Simulation summary

Task: estimate the r2SCAN+SOC result for NbTi3N4 (niobium titanium nitride) in Pmmm.
Answer: heat of formation -1.74 eV/atom

Q: What does MACE-MPA-0 (machine-learned potential) give for Cd2Zn3O5 in R3m?
A: The heat of formation is -1.36 eV/atom.

Q: What does HSE06+D3(BJ) give for BiSbTe2S in P2/m?
A: The heat of formation is -0.28 eV/atom.

Q: What does hybrid DFT (HSE06) give for Mg2Cd2STe3 in P3m1?
A: The heat of formation is -0.88 eV/atom.

As measured, Ni2P (hexagonal, P-62m) has a formation enthalpy of -0.6388 eV/atom (298 K).
Q: What does DFT (LDA) give for dinickel phosphide in Fm-3m?
A: The heat of formation is -0.59 eV/atom.

Task: estimate the MACE-MPA-0 (machine-learned potential) result for ZrHfCGe in P-6m2.
Answer: heat of formation -0.84 eV/atom

Task: estimate the DFT (r2SCAN) result for BaMgO2 (barium magnesium oxide) in P4/nmm.
Answer: heat of formation -2.89 eV/atom

Q: What does DFT (LDA) give for intermetallic LaYPdZn in F-43m?
A: The heat of formation is -0.50 eV/atom.